an O vacancy near the interface of amorphous La2O3 on amorphous SiO2, 1.2 Å into the amorphous SiO2 from interface 1, total charge +1, reaction: Si-H-Si → Si-Si + H on a nearby anion / HSE06 + transition-state theory with a kT/h prefactor (remark: one path at one site in one model; the products have a lower arrangement; not checked against measurements) / base-10 logarithm of the reverse rate constant (s⁻¹) including zero-point energy at 125 °C -9.5 / base-10 logarithm of the reverse rate constant (s⁻¹) including zero-point energy at 400 °C -0.1
Si dangling bond with back-bonds to two Si and one Ge near the interface between the HfO2/SiO2 bilayer and Si0.75Ge0.25(001) pseudomorphic to Si, 0.4 Å into the Si0.75Ge0.25 from interface 1, the upper (001) face of Si0.75Ge0.25 against SiO2, total charge 0, reaction: Si-H + HF → Si-F + H2 / HSE06 + transition-state theory with a kT/h prefactor (remark: one path at one site in one model; not checked against measurements) / base-10 logarithm of the reverse rate constant (s⁻¹) including zero-point energy at 125 °C -18.6 / base-10 logarithm of the reverse rate constant (s⁻¹) including zero-point energy at 400 °C -5.5
O-vacancy defect near the interface between Al2SiO5 and GaN(0001), 3.0 Å into the amorphous Al2SiO5 from interface 1, the Ga face, (0001), of GaN against Al2SiO5, total charge +1, reaction: H in the O vacancy → the vacancy + H on a nearby anion / r2SCAN + transition-state theory with a kT/h prefactor (remark: one path at one site in one model; the products have a lower arrangement; not checked against measurements) / base-10 logarithm of the reverse rate constant (s⁻¹) including zero-point energy at 125 °C 4.7 / base-10 logarithm of the reverse rate constant (s⁻¹) including zero-point energy at 400 °C 8.3
an O vacancy near the interface of amorphous Al2O3 on amorphous SiO2, 6.1 Å into the amorphous SiO2 from interface 1, total charge 0, reaction: among the atoms of Si-Si + HF, a step that breaks F-H and forms Si-H and Si-F / r2SCAN + transition-state theory with a kT/h prefactor (remark: one path at one site in one model; a more direct path may be much lower; may include a change elsewhere in the stack; not checked against measurements) / base-10 logarithm of the reverse rate constant (s⁻¹) including zero-point energy at 125 °C -40.9 / base-10 logarithm of the reverse rate constant (s⁻¹) including zero-point energy at 400 °C -18.7